compound; symmetry; functional; real part of the dielectric function at 633 nm; absorptive part ε2 of the complex permittivity for 633 nm light
Zr3PdPt2Zn2Al; Amm2; r²SCAN; 2.9; 29
CoTiSe4; P2/m; r2SCAN+rVV10; 7.0; 12
La4PSe3; Cmmm; r2SCAN+rVV10; 1.1; 1.6
ScMgZr2O; P4/mmm; r²SCAN; 1.1; 17
PdCuAl2; P4/mmm; r²SCAN; 2.3; 19
Mn2NiPd5; I4/mmm; r²SCAN; 1.3; 21
La3Rh2Pd2Sn4; Immm; r²SCAN; 2.5; 13
Y3RhIr2In2Ge; Amm2; r²SCAN; -0.33; 15
Ti2AgSn; P4/mmm; r²SCAN; 3.3; 19
YTi2; Cmcm; r²SCAN; 0.43; 24
VFeIrPt; Pmmm; r²SCAN; 9.8; 46
V2MnFe; P4/mmm; r²SCAN; 5.3; 18
Ni8SbP2; C2/m; r²SCAN; -1.6; 16
La2AuIn2; C2/m; r²SCAN; -0.10; 19
TiRuIr2; P4/mmm; r²SCAN; 10; 32
Nb14WPt; Cmmm; r²SCAN; -8.4; 25
LaAu2Ge2; P4/nmm; r²SCAN; 2.0; 22
Pd3ScS4; Pm-3n; r²SCAN; 13; 11
Rh3ZnAl2; P4/mmm; r²SCAN; 0.84; 18
MgZnSn; P63mc; r²SCAN; 33; 63
Y4Ru3Rh; P4/mmm; r²SCAN; -1.9; 11
BaZn2Ge2; I4/mmm; r²SCAN; -4.1; 12
KH2C10O8S4; P-1; r²SCAN; 4.8; 0.60
Ca2Cu3AgSn4; P-4m2; r²SCAN; -7.7; 8.5
CaAuIn; Pnma; r²SCAN; 1.5; 17
CeAl4; I4/mmm; r²SCAN; 1.8; 25
Mn2WGa; Fm-3m; r²SCAN; 11; 19
SrIrGa3Al; Pmma; r²SCAN; 2.1; 29
Pd3GeSe; Pmc2_1; r²SCAN; -0.68; 18
BaMgPd; P4/nmm; r²SCAN; -5.3; 10
Sc4PS3; I4/mmm; r²SCAN; -2.0; 2.0
La3Ga3Ge2; Cmcm; r²SCAN; 5.6; 17